Computed values

gaseous Zn(O2CH) (name: (formato)zinc) was studied in G0W0@ωB97X-D3(BJ)//ωB97X-D3(BJ) (remark: not checked against measurements), where its electron binding energy of occupied level 1, numbered downward from the highest with degenerate levels taken together equals 8.5 eV, its electron binding energy of occupied level 2, numbered downward from the highest with degenerate levels taken together equals 11.1 eV, its electron binding energy of occupied level 3, numbered downward from the highest with degenerate levels taken together equals 11.4 eV, its electron binding energy of occupied level 4, numbered downward from the highest with degenerate levels taken together equals 11.5 eV, its electron binding energy of occupied level 5, numbered downward from the highest with degenerate levels taken together equals 12.3 eV and its electron binding energy of occupied level 6, numbered downward from the highest with degenerate levels taken together equals 12.9 eV. interstitial C near the interface of SiO2 on the polar faces of 4H-SiC (model 3) (0.6 Å into the amorphous SiO2 from interface 2, the C face, (000-1), of 4H-SiC against SiO2, bonded to 1 C + 1 O at charge +2, bonded to 1 C + 1 H + 2 Si at charge -2, Fermi level at the VBM of 4H-SiC, against graphite) was studied in r²SCAN (remark: one site in one model; includes a wider rearrangement of the stack; not converged with the cell's size; not checked against measurements), where its formation energy, charge state +2 equals 2.37 eV. MgZnO₂ in space group Pmc2₁ doped to 1.3×10²¹ cm⁻³ with In on the Mg sublattice (6.25% of sites) (ordered alloy, periodically repeated neutral dopants, lattice constants fixed at the undoped r2SCAN values, no SOC) was studied in TASK on r2SCAN geometries (remark: the same calculation in HSE06 missed its lab check), where its computed change in the gap between the host-like VBM and CBM on doping equals -0.401 eV. bond scission in Co(CO)₃(NO)* to give Co(CO)₃* and NO* on the CoSi(100) slab terminated by Co and Si and precovered with silicon at 13.7 atoms/nm² (in-plane cell area 1.17 nm²) was studied in optB88-vdW//rev-vdW-DF2 (remark: the same calculation in rev-vdW-DF2 missed its lab check on clean surfaces' barriers; an adsorbed state may be short-lived; the surface itself rearranges), where its E_a from the adsorbed reactant equals 0.23 eV. A Si atom (bonded to 3 O at 1.62 to 1.64 Å and 1 Si at 2.41 Å; 1.2 Å from the defect's centre; 4.0 Å into the amorphous SiO2 from the interface) at an O vacancy (charge 0; 3.4 Å into the amorphous SiO2 from the interface) in a stack of SiO₂ on the (110) surface of Si₀.₇₅Ge₀.₂₅ constrained in plane to the silicon lattice was studied in r2SCAN ΔSCF on HSE06 geometries (remark: atoms' shifts narrowly missed their lab check; one small model of the interface; the frozen core made Si's shifts 12% too large in test molecules), where its XPS binding-energy shift of Si 2p from the same atom's defect-free value equals -0.69 eV. A defect pair of F on the O site and Si on the Y site (F_O–Si_Y) in cubic Y₂O₃ (Ia3̄) (defect charge 0, C1 point symmetry) was studied in PBEsol at r2SCAN's lattice, where its average distance between the defect Si atom and 3 neighboring O atoms equals 1.718 Å and its average distance between the defect F atom and 2 neighboring Y atoms equals 2.264 Å. A defect pair of As on the Ge site and N on the O site (As_Ge–N_O) in rutile GeO₂ (charge +1, spin 1/2, about Cs symmetry, nucleus: N with 1 As at 1.88 Å and 2 Ge at 1.93 to 1.97 Å, part of the defect and with the most spin) was studied in r2SCAN on HSE06 geometries, where its ¹⁴N NQCC equals 3.03 MHz and its local spin population from Voronoi analysis equals 0.863 electrons. Within r2SCAN+rVV10, the reaction ZrI3* + F* + HI(g) → ZrI4* + HF(g) at the added Zr atom (originally bonded to 6 F) on β-ZrF4(100) with one added ZrF4 unit (1.54 nm² cell) (remark: not checked against measurements) is found to have a reaction energy for uptake of the ligand of 0.88 eV. Within r2SCAN+rVV10, the band of the skeletal bend at C bonded to three C and Hf (mixed with the C-C stretch of CH3 bonded to C; the higher in wavenumber of 2 such; 2 modes per cell) at the reacting site after the step O-H* + Hf(MeCp)2Me(OMe) → O-Hf(MeCp)Me(OMe)* + MeCpH on low-cristobalite SiO₂(101) (single-silanol coverage: 4.9 nm⁻²) (in-plane cell area of 1.6 nm²) (remark: not checked against measurements; the product may have lower forms) is found to have an IR band intensity per simulation cell (electric field along the surface normal) of 0.8 km/mol. Within r2SCAN molecular dynamics, the recoil ejection of TiO from the surface of O-modified TiN(100) (N → 2 O, 11.2 per nm²), initially bare (TiO kicked as a unit along the outward surface normal, shared ligands included, bound by 4 Ti-O and 2 O-Ti bonds, Ti 0.44 Å below the topmost atom, 0.71 nm² supercell, T = 0 K, one 11.08 eV recoil trajectory) is found to have a net rise of the TiO over the first 111.62 fs of 3.53 Å, a net rise of the TiO over the first 148.1 fs of 4.02 Å and a net rise of the TiO over the first 190.21 fs of 4.52 Å. Within ωB97M-V/C-PCM//B3LYP-D4, the aqueous cleavage of the Si-Si bond of SiH-Si at a corner of a ten-atom cage cut from silicon and capped with H, as on a (111) face (a cluster model of silicon) by water (helped by H3PO4) (3 further explicit waters, etchant at 1 mol/L, associative path) (remark: this method missed its lab check) is found to have a ΔG(separated reactants → reactant complex) at 25 °C of 41.5 kJ mol⁻¹, a Gibbs energy of activation for TS1 measured from the separated reactants (Si-O formation and H transfer, 25 °C) of 169.6 kJ mol⁻¹, a Gibbs free energy of the first intermediate (adduct) relative to the separated reactants at 25 °C of 149.6 kJ mol⁻¹, a Gibbs energy of the 2nd intermediate with respect to the infinitely separated reactants at 25 °C (bond ruptured, new group attached to the centre) of 143.8 kJ mol⁻¹ and a relative free energy of the product complex (PC) at 25 °C, with the sum of the isolated reactants set to zero of -4.7 kJ mol⁻¹. Sn on the Al site (Sn_Al) in luzonite Ga₀.₇₅Al₀.₂₅As (P4̄3m) (alloy with ordered site occupancies) was studied in HSE06 + a hydrogenic model with r2SCAN's band mass (remark: this method missed its lab check), where its ε(1+/0) − E_v equals 1.67 eV and its E_c − ε(1+/0) equals 0.00 eV. Within PBEsol on r2SCAN geometries, diffusion of interstitial Mn in W₂N (I4₁/amd) is found to have a magnetic moment of Mn at the transition state of 0 Bohr magnetons. Within r2SCAN+rVV10, the band of the Ga-O stretch of OH bonded to two Ga (the higher in wavenumber of 2 such; one mode per cell) at the reacting site after the step O-GaMe2* + H2O → O-GaMe(OH)* + CH4 (earlier: GaMe3 binds at O-H and loses Me as CH4) on a-InGaZnO₄ (6.9 OH/nm²) (in-plane cell area of 1.2 nm²) (remark: one small patch, and a learned potential made the glass; the product may have lower forms) is found to have a bond length averaged over the stretching bonds of 1.917 Å, an interatomic force constant along the bond axis, from the Cartesian Hessian of 9.1 eV/Å² and a contribution of the assigned motion to the band of 80 %. H at an interstitial site in amorphous In-Ga-Zn oxide (In:Ga:Zn = 10:1:1 at. ratio) (S2 (177-atom structural model)) was studied in HSE06 (relaxed in HSE06) + transition-state theory with r2SCAN prefactors (remark: a learned potential made the glass; the activation energy is too high, to judge by measurements), where its Arrhenius activation energy of the defect diffusivity (q = +1, 100–400 °C) equals 1.35 eV and its log10 of the pre-exponential factor of the diffusion coefficient in cm²/s, q = +1, from 100 to 400 °C equals -1.2. The reaction OH(surface) + HBr(g) → Br(surface) + H2O(g) on β-Si₃N₄(0001) (6.0 OH/nm², 6.0 NH/nm²) after Br substitution of 6.0 OH/nm² (surface area of 1.50 nm² per cell) was studied in r2SCAN+rVV10 (remark: not checked against measurements; the starting surface has a lower form), where its ΔE_r averaged over coverage from 0 to this value equals 0.33 eV and its mean energy change of the reaction on going from 4.0 nm⁻² to this coverage equals 0.33 eV. Within r2SCAN+rVV10, a bilayer of H-MoSTe (Te-Mo-S from the bottom) on MoSe2 midway between AbA BcB and AbA CaC stacking (bottom-up stacking notation, uppercase anions, strained into a commensurate 1×1 cell) (remark: not checked against measurements) is found to have an energy measured from that of the AbA BcB registry of 10.46 meV per unit cell, a spacing of the atomic planes bounding the van der Waals gap of 3.580 Å and a potential step (top vacuum minus bottom vacuum) of -1403.3 mV. the aqueous oxidation of the Ge-Ge bond of Ge(GeH3)(OH)2-GeH3 (a cluster model of germanium) by H2SO5 (3 further explicit waters, etchant at 1 mol/L, its parts already together, multistep oxidation) was studied in ωB97M-V/SMD//B3LYP-D4 (remark: this method missed its lab check; probably too high, as this functional overestimates saddles with a long O-O bond; ωB97M-V's barriers for Ge and SiGe are far above those from measured etch rates), where its ΔE‡_elec(gas) contribution to ΔG‡ (25 °C) equals 136.3 kJ mol⁻¹, its implicit solvation contribution to the free energy barrier at 25 °C equals -24.5 kJ mol⁻¹, its zero-point component ΔE_ZPE of the Gibbs activation energy at 25 °C equals -7.3 kJ mol⁻¹, its ΔH_therm contribution to ΔG‡(25 °C) equals 0.2 kJ mol⁻¹ and its entropy correction (-TΔS) to the Gibbs activation energy at 25 °C equals -1.3 kJ mol⁻¹. Within r2SCAN+rVV10, a loss peak (mostly the umbrella of CH3 bonded to C) in the infrared difference spectrum (after less before, reacting groups only, field normal to the surface, 20 cm-1 line width) of the step ZnEt* → Zn* + Et* (earlier: ZnEt2 dissociates at its bond to Et) on bare Ir(111) surface (in-plane cell area of 1.0 nm²) (remark: not checked against measurements; noisy force constants; the product may have lower forms) is found to have an integrated IR intensity of a single line as high as the loss peak, per cell of 2.5 km/mol. Within HSE, N on the As site (N_As) in ordered AlSb₀.₅As₀.₅ (P4̄m2) (alloy with ordered site occupancies) is found to have a d_min(N–Al), q = 0 of 2.03 Å and a N dopant offset from the lattice site at q = 0 of 0.01 Å. Within LC-ωPBE-D3(BJ)/SMD//B3LYP-D4, the aqueous cleavage of the Ge-Si bond of GeH2(OH)-SiH3 (a cluster model of SiGe) by F⁻ with NH4⁺ (3 further explicit waters, etchant at 1 mol/L, its parts already together, associative path) (remark: this method missed its lab check; the change with temperature is unreliable; ωB97M-V's barriers for Ge and SiGe are far above those from measured etch rates) is found to have a log₁₀(k_TST/s⁻¹) per bond (80 °C, [preassociated etchant] = 1 M) of -11.0. Within TASK on r2SCAN geometries, Ti-doped In₂O₃ (Ia-3, 4.8×10²⁰ cm⁻³, 1.56% of In sites substituted) (dopants: neutral and periodic, site neighbors: 6 O, lattice: undoped r2SCAN, site symmetry: 2, SOC: off) (remark: not checked against measurements; another form is close in energy, and other methods may prefer it) is found to have a Fermi velocity relative to that of the undoped band, corrected for supercell zone folding of 0.96, an unfolded-band spectral weight at k_F of 95 %, a site-projected band weight on Ti (Fermi surface) of 2.3 % and a host band weight on the substitution site before doping (at the Fermi surface) of 0.9 %. Within r²SCAN, Zr on Si's site near Si on Co's site in CoSi2 (Fm-3m) (remark: not checked against measurements) is found to have a formation energy relative to that of off-center Zr on Co's site of -0.31 eV. the loss of one H atom from adsorbed H₂O to the Mo(110) surface, leaving OH* and H*, at a (CH₃)₃CN precoverage of 2.9 per nm² (in-plane cell area 1.75 nm²) was studied in RPBE//rev-vdW-DF2, where its E_a from the adsorbed reactant equals 0.41 eV and its E_TS − E(separately adsorbed products) equals 1.74 eV. Within G0W0@ωB97X-D3(BJ)//ωB97X-D3(BJ), gaseous AlMe2(dmae) (name: (2-dimethylaminoethoxo)dimethylaluminium) is found to have an electron binding energy of occupied level 1, numbered downward from the highest with degenerate levels taken together of 9.0 eV. SrTiO₃ in the cubic Pm-3m structure with 6.25% of the Ti atoms replaced by Ta (1.0×10²¹ cm⁻³) (periodically doped with neutral impurities, r2SCAN cell parameters from before doping, excluding SOC) was studied in LAK on r2SCAN geometries (remark: the same calculation in HSE06 missed its lab check; forms that distort the whole host were lower), where its optical mass for the same number of electrons added to the frozen bands of the undoped host equals 0.769 mₑ and its bare plasma frequency ω_p of the pristine host under rigid-band n-type doping to the same carrier density equals 1.37 eV. Within HSE, an O vacancy near the interface of amorphous Al₂O₃ on bixbyite In₂O₃(001) (3.0 Å deep in the a-Al₂O₃ layer measured from interface 1, bonded to 3 Al) (remark: one site in one model; one charge is only metastable; not converged with the cell's size; a lower structure may be missing; this method missed its lab check) is found to have a charge-transition level (+2/+1) above the valence band edge of bixbyite In₂O₃ of 5.34 eV, a transition level below conduction band of bixbyite In2O3 (+2/+1) of -2.74 eV, a Fermi level above the amorphous Al₂O₃ VBM at which charge states +2 and +1 have equal formation energy of 5.39 eV, an E_C − E_t (+2/+1, a-Al₂O₃) of 0.04 eV, a charge-transition level (+2/0) above the valence band edge of bixbyite In₂O₃ of 4.07 eV and a transition level below conduction band of bixbyite In2O3 (+2/0) of -1.47 eV. Interstitial Mg in 3R-MoS2 (R3m) was studied in DD-RSH-CAM (remark: a lower state may be missing; a less sure level; may be too deep; a charge may not be stable; this method missed its lab check), where its E_c − ε(2+/1+) equals 0.36 eV and its E_c − ε(1+/0) equals 0.17 eV. Within r²SCAN, V segregated at the Σ7 (213̄0)[0001] symmetric tilt grain boundary in hcp Ru (one solute per 0.61 nm² of boundary area) (remark: this method missed its lab check) is found to have an E_seg at the most favorable segregation site, relative to a substitutional site in bulk Ru (negative if bound) of -0.48 eV. Within r2SCAN+rVV10//rev-vdW-DF2, the conversion of adsorbed 1,3-cyclohexadiene into cyclo[CH₂CHCHCHCHCH]* and H* on Rh(111) precovered with 3.0 PF₃/nm² (1.01 nm² cell, chd: 1,3-cyclohexadiene) (remark: the same calculation in rev-vdW-DF2 missed its lab check on clean surfaces' barriers; the saddle is mainly another motion than the bond's breaking; the slab's lower magnetic state isn't used; the clean surface's value is doubtful) is found to have a transition-state energy relative to that on the clean surface, both referenced to the gas phase of 0.16 eV. The reaction Ge-Se + H2O → Ge-OH + H-Se of one molecule with one Ge-Se bond in amorphous GeSe2 (at one 2.4 Å bond picked as typical, with the attacked Ge bonded to 4 Se, and the leaving Se to 2 Ge at an angle of 101° to the bond) was studied in r2SCAN+rVV10 (remark: a learned potential made the glass; the highest of 2 saddles), where its zero-point energy correction to the transition-state energy relative to the free gas and the empty glass equals 0.06 eV. free-standing 2H-phase MoSe₂ monolayer with one Se atom replaced by CH₃ was studied in rev-vdW-DF2 (remark: the same atoms are lower as another defect; a lower bound, as the guest's own compounds aren't counted; not checked against measurements), where its E_f(q=0) under Mo-rich conditions with graphite and H₂ gas as the C and H references equals 1.96 eV and its E_f(q=0) under Se-rich conditions with graphite and H₂ gas as the C and H references equals 2.89 eV.